Computed values

1. AuSn$_2$ (space group Fm$\bar{3}$m, #225), neutral vacant Au site, calculated in a cell of 24 atoms: r2SCAN+rVV10 mean density of states in a window of roughly ±0.4 eV centred on E$_F$ 0.458 states/eV per atom
2. Ag$_2$Li$_3$Mg$_3$ (space group Amm2, #38), substitutional In impurity at the Li site (site 1 of 2), on 1 of 12 sublattice sites: GGA-PBE mean density of states in a window of roughly ±0.4 eV centred on E$_F$ 0.359 states/eV per atom
3. Mg$_6$O$_2$PbSn (space group I4/mmm, #139): GGA-PBE mean density of states in a window of roughly ±0.4 eV centred on E$_F$ 0.146 states/eV per atom
4. C$_2$Hf$_3$N$_2$Ti (space group P4mm, #99), substitutional F impurity at the N site (next to 2 Hf and 4 Ti), on 1 of 8 sublattice sites: PW91 mean density of states in a window of roughly ±0.4 eV centred on E$_F$ 0.261 states/eV per atom
5. WC-type niobium(III) nitride, neutral vacant N site, calculated in a cell of 36 atoms: DFT-LDA mean density of states in a window of roughly ±0.4 eV centred on E$_F$ 0.240 states/eV per atom
6. NbSi$_4$W (space group Cmmm, #65): GGA-PBEsol mean density of states in a window of roughly ±0.4 eV centred on E$_F$ 0.266 states/eV per atom
7. SrNi2As2 (space group I4/mmm), neutral As vacancy, 25-atom cell: GGA-PBE mean density of states in a window of roughly ±0.4 eV centred on E$_F$ 0.598 states/eV per atom
8. C15 V$_2$Zr (space group Fd$\bar{3}$m, #227), neutral antisite vanadium on the Zr sublattice, calculated in a cell of 24 atoms: r²SCAN (remark: doubtful) mean density of states in a window of roughly ±0.4 eV centred on E$_F$ 1.706 states/eV per atom
9. ZrSe (space group P63/mmc): r²SCAN mean density of states in a window of roughly ±0.4 eV centred on E$_F$ 0.384 states/eV per atom
10. AlAsIn$_3$Sb$_3$ (space group Pmmm, #47): revPBE+D3(BJ) mean density of states in a window of roughly ±0.4 eV centred on E$_F$ 0.474 states/eV per atom
11. CMoNbSi (space group P3m1, #156), substitutional B impurity at the C site, doped with 25% boron: TPSS (remark: doubtful: the average over energy may be far from the value at the Fermi level itself, and can even change the other way) mean density of states in a window of roughly ±0.4 eV centred on E$_F$ 0.611 states/eV per atom
12. C$_2$MoSi (space group P3m1, #156), substitutional Cr impurity at the Mo site (site 2 of 2), on 1 of 8 sublattice sites: GGA-PBE mean density of states in a window of roughly ±0.4 eV centred on E$_F$ 0.396 states/eV per atom, near-E$_F$ spin polarization -1.08 %, net magnetic moment of the simulation cell (spin only) 0.962 Bohr magnetons
13. HfN$_3$Ti$_2$ (space group I4/mmm, #139), substitutional B impurity at the N site (next to 4 Hf and 2 Ti), on 1 of 15 sublattice sites: GGA-PBE mean density of states in a window of roughly ±0.4 eV centred on E$_F$ 0.386 states/eV per atom
14. blue gold (AuIn$_2$), substitutional Ag impurity at the Au site, doped with 12.5% silver: GGA-PBEsol mean density of states in a window of roughly ±0.4 eV centred on E$_F$ 0.321 states/eV per atom
15. Bi$_2$K (space group I4$_1$/amd, #141): GGA-PBEsol (remark: doubtful) mean density of states in a window of roughly ±0.4 eV centred on E$_F$ 0.461 states/eV per atom
16. Mg2SnP2 (space group P-4m2): r²SCAN mean density of states in a window of roughly ±0.4 eV centred on E$_F$ 0.379 states/eV per atom, Γ-point frequency of the computational cell's topmost phonon branch 267.5 cm^-1
17. In2V2O3S3 (space group C2), Cl substituting for S (4-fold site), 11.1% Cl: GGA-PBE mean density of states in a window of roughly ±0.4 eV centred on E$_F$ 0.359 states/eV per atom, near-E$_F$ spin polarization 63.03 %, net magnetic moment of the simulation cell (spin only) 11.83 Bohr magnetons, largest local magnetic moment (spin contribution) 1.425 Bohr magnetons
18. TaMoSe2Te2 (space group P3m1), neutral H interstitial, 24-atom cell: r2SCAN+rVV10 mean density of states in a window of roughly ±0.4 eV centred on E$_F$ 0.264 states/eV per atom
19. ZrAl3-type Pd$_3$Tl (space group I4/mmm, #139), neutral H interstitial, calculated in a cell of 32 atoms: BLYP mean density of states in a window of roughly ±0.4 eV centred on E$_F$ 0.359 states/eV per atom
20. AgAl$_2$Co (space group P4/mmm, #123), substitutional Pb impurity at the Al site, on 1 of 16 sublattice sites: r²SCAN mean density of states in a window of roughly ±0.4 eV centred on E$_F$ 0.241 states/eV per atom, near-E$_F$ spin polarization 11.08 %, net magnetic moment of the simulation cell (spin only) 5.379 Bohr magnetons, largest local magnetic moment (spin contribution) 0.821 Bohr magnetons
21. InAl5As6 (space group P-3m1): GGA-PBE mean density of states in a window of roughly ±0.4 eV centred on E$_F$ 0.313 states/eV per atom
22. Fe$_5$Ni$_3$ (space group C222, #21), substitutional Zn impurity at the Fe site (site 3 of 4), +2% (001) biaxial strain ({110} of the parent cubic lattice), 20% Zn-doped: LAK mean density of states in a window of roughly ±0.4 eV centred on E$_F$ 0.620 states/eV per atom, near-E$_F$ spin polarization -57.95 %, net magnetic moment of the simulation cell (spin only) 13.22 Bohr magnetons, largest local magnetic moment (spin contribution) 2.995 Bohr magnetons
23. ordered NiGe$_{0.5}$Si$_{0.5}$ (space group P2$_1$/m, #11): PW91 mean density of states in a window of roughly ±0.4 eV centred on E$_F$ 0.321 states/eV per atom
24. Sn2ZrTiS8 (space group P2/m): r²SCAN mean density of states in a window of roughly ±0.4 eV centred on E$_F$ 0.099 states/eV per atom